Compound & Theory & Remark & Result \\
\hline
amorphous Si64B36 oxynitride with 15% N & r2SCAN with HSE06's shift & a learned potential made the glass & calculated Tauc gap 5.80 eV; refractive index at 633 nm 1.531 \\
amorphous Si$_{21.4}$La$_{14.3}$O$_{64.3}$ & r2SCAN+rVV10 & a learned potential made the glass & density 4.252 g/cm³; Young's modulus 69.8 GPa; mean coordination of the cations 5.35; mean bond length 2.123 Å; formation energy -3.32 eV/atom \\